PBEsol predicts that BaRh3Sn2 (P6/mmm) has a density of states N(E) averaged over approximately EF ± 0.2 eV of 0.378 states/eV per atom.
vdW-DF3-opt1 predicts that KPbTa₂O₆ (Fm3̄m, #225) has a density of states N(E) averaged over approximately EF ± 0.2 eV of 0.252 states/eV per atom.
r2SCAN predicts that Ti₃Al₇ (C2/m, #12) (under biaxial strain of -2.4% in the (001) plane) has a density of states N(E) averaged over approximately EF ± 0.2 eV of 0.439 states/eV per atom, an energy difference ΔE with respect to the unstrained lattice of 15.68 meV/atom and an average in-plane stress (tensile positive) of -6.678 GPa.
PBEsol predicts that Ti₄N₃ (I4/mmm, #139) (under 10 GPa pressure) has a density of states N(E) averaged over approximately EF ± 0.2 eV of 0.514 states/eV per atom.
OFR2 gives Mg₂Sc₂Pt₃ (R3̄m, #166) a density of states N(E) averaged over approximately EF ± 0.2 eV of 0.549 states/eV per atom.
r2SCAN gives PdCu₂Al₃ (P4/mmm, #123) (under biaxial strain of +1.6% in the (001) plane) a density of states N(E) averaged over approximately EF ± 0.2 eV of 0.238 states/eV per atom, an energy difference ΔE with respect to the unstrained lattice of 3.474 meV/atom and an average in-plane stress (tensile positive) of 2.629 GPa.
rev-vdW-DF2 predicts that Cu₂NiSn (P4/mmm, #123) has a density of states N(E) averaged over approximately EF ± 0.2 eV of 0.441 states/eV per atom and a ⟨vF⟩ of 7.062 10⁵ m/s.
r2SCAN gives Ga₂Mg₅Bi (I4/mmm, #139) ((001) biaxial strain, ε∥ = +1.6%, ε⊥ = 0) a density of states N(E) averaged over approximately EF ± 0.2 eV of 0.380 states/eV per atom, an energy difference ΔE with respect to the unstrained lattice of 3.466 meV/atom and an average in-plane stress (tensile positive) of 1.625 GPa.
HSE06 gives IrPtAg₃Al₅ (P4mm, #99) (keeping the IrPtNi₃Al₅ lattice) a density of states N(E) averaged over approximately EF ± 0.2 eV of 0.211 states/eV per atom.
WC gives indium monoantimonide (P6₃/mmc, #194) (under 1 GPa pressure) a density of states N(E) averaged over approximately EF ± 0.2 eV of 0.523 states/eV per atom and an enthalpy relative to the rock-salt phase of 32.98 meV/atom.
r2SCAN predicts that Ag₂SnSbSe₄ (P2/m, #10) (under biaxial strain of -2.4% in the (001) plane) has a density of states N(E) averaged over approximately EF ± 0.2 eV of 0.196 states/eV per atom, an energy difference ΔE with respect to the unstrained lattice of 7.531 meV/atom and an average in-plane stress (tensile positive) of -2.207 GPa.
PBEsol predicts that V3Mo2Cr4 (P-3m1) (at 10 GPa) has a density of states N(E) averaged over approximately EF ± 0.2 eV of 0.546 states/eV per atom.
WC predicts that Ag4Al3 (I4mm) (+2.4% biaxial strain in the (001) plane) has a density of states N(E) averaged over approximately EF ± 0.2 eV of 0.418 states/eV per atom.
PBEsol gives TiRhCoGa (F4̄3m, #216) (remark: not the ground state) a density of states N(E) averaged over approximately EF ± 0.2 eV of 0.597 states/eV per atom, a ⟨vF⟩ of 2.617 10⁵ m/s, a spin polarisation of the electronic states near the Fermi level of 40.59 %, a shear modulus (VRH average) of 58.74 GPa, an isotropic Young's modulus in the Voigt–Reuss–Hill (VRH) scheme of 160.7 GPa and an elastic stiffness c11 of 234.1 GPa.
optB88-vdW predicts that Ta₄VMn₅ (P4/mmm, #123) (under biaxial strain of +2% in the (001) plane) has a density of states N(E) averaged over approximately EF ± 0.2 eV of 0.334 states/eV per atom.
MS0 predicts that Fe7Ge (I4/mmm) has a density of states N(E) averaged over approximately EF ± 0.2 eV of 0.525 states/eV per atom, a spin polarisation of the electronic states near the Fermi level of -9.11 % and a maximum local spin moment of 2.754 Bohr magnetons.
PBEsol predicts that Mn2CoNi4 (Imm2) (remark: doubtful) has a density of states N(E) averaged over approximately EF ± 0.2 eV of 1.489 states/eV per atom, a spin polarisation of the electronic states near the Fermi level of -14.90 % and a maximum local spin moment of 2.391 Bohr magnetons.
HSE06 predicts that dinickel trisulfide (R3̄, #148) has a density of states N(E) averaged over approximately EF ± 0.2 eV of 0.464 states/eV per atom.
AM05 gives Co₃Pt (I4/mmm, #139) (under uniaxial strain of -4.5% in the [001] direction, other dimensions fixed) a density of states N(E) averaged over approximately EF ± 0.2 eV of 1.052 states/eV per atom, a spin polarisation of the electronic states near the Fermi level of -64.90 % and a maximum local spin moment of 1.792 Bohr magnetons.
PBEsol predicts that BaLuCuFeO₅ (P4mm, #99) (remark: not the ground state) has a density of states N(E) averaged over approximately EF ± 0.2 eV of 0.257 states/eV per atom, a spin polarisation of the electronic states near the Fermi level of -13.90 % and a maximum local spin moment of 3.407 Bohr magnetons.
mBEEF gives Nb₂CS₂ (R3̄m, #166) (under uniaxial strain of +1.6% in the [112̄0] direction, other dimensions fixed) a density of states N(E) averaged over approximately EF ± 0.2 eV of 0.316 states/eV per atom.
TM gives Hf₄PbC₂Se (P6̄m2, #187) a density of states N(E) averaged over approximately EF ± 0.2 eV of 0.293 states/eV per atom.
r2SCAN gives CsCuTlBi (R3m, #160) a density of states N(E) averaged over approximately EF ± 0.2 eV of 0.201 states/eV per atom and a ⟨vF⟩ of 3.677 10⁵ m/s.
WC predicts that MnAu2Ag6 (P-1) (+2% uniaxial strain along [100]) has a density of states N(E) averaged over approximately EF ± 0.2 eV of 0.345 states/eV per atom, a spin polarisation of the electronic states near the Fermi level of -20.01 % and a maximum local spin moment of 4.033 Bohr magnetons.